At the r2SCAN+rVV10 level, montroseite vanadium(III) oxyhydroxide shows a density of 4.05 g/cm³, an energy above competing phases of 8 meV/atom, a cohesive energy of 5.35 eV/atom and a states at Fermi level of 0.09 per eV per atom. When it is measured, the density is 4 g/cm³ (montroseite).
At the vdW-DF3-opt2 level, ordered Mg0.5Cd0.5I2 (space group R-3m, No. 166) shows a density of 5.14 g/cm³ and an energy above competing phases of 2 meV/atom.
At the DFT-r2SCAN level, Li2MgS2 (space group P-3m1, No. 164) shows a density of 2.12 g/cm³, an energy above competing phases of 24 meV/atom and a cohesive energy of 3.71 eV/atom.
According to DFT-PBE, rubidium hexabromostannate (space group P4/mnc, No. 128) has a density of 3.81 g/cm³, an energy above competing phases of -49 meV/atom and a cohesive energy of 2.66 eV/atom.
At the DFT-r2SCAN level, YCd3 (space group Fm-3m, No. 225) shows a density of 7.81 g/cm³, an energy above competing phases of 22 meV/atom, a cohesive energy of 2.14 eV/atom and a states at Fermi level of 0.31 per eV per atom.
According to DFT-r2SCAN, silicon dioxide (space group P-4m2, No. 115) has a density of 1.63 g/cm³, an energy above competing phases of 36 meV/atom and a cohesive energy of 6.43 eV/atom. When SiO2 (amorphous, fused quartz glass) is measured, the density is 2.2 g/cm³ (293 K). When SiO2 (α-quartz, P3121) is measured, the cohesive energy is 6.3861 eV per atom (0 K).
At the DFT-r2SCAN level, ZrNbP (space group Pnma, No. 62) shows a density of 6.97 g/cm³, an energy above competing phases of -107 meV/atom, a cohesive energy of 6.37 eV/atom and a states at Fermi level of 0.45 per eV per atom.
At the DFT-r2SCAN level, KZnN (space group Cmcm, No. 63) shows a density of 2.68 g/cm³ and a cohesive energy of 2.44 eV/atom.
At the DFT-r2SCAN level, CuCo2S4 (space group Fd-3m) shows a density of 4.91 g/cm³, an energy above competing phases of -43 meV/atom, a cohesive energy of 4.11 eV/atom and a states at Fermi level of 0.58 per eV per atom. As measured, it has a density of 4.65 g/cm³ (carrollite (spinel)).
At the DFT-PBEsol level, NbFe4Al5 (space group C2/m, No. 12) shows a density of 5.97 g/cm³ and a states at Fermi level of 0.13 per eV per atom.
At the r2SCAN+rVV10 level, Bi2ScTe3Cl3 (space group R-3, No. 148) shows a density of 5.48 g/cm³ and a cohesive energy of 3.46 eV/atom.
At the DFT-r2SCAN level, CsBe4P3 (space group P4/mmm, No. 123) shows a density of 3.17 g/cm³, an energy above competing phases of -29 meV/atom and a cohesive energy of 3.72 eV/atom.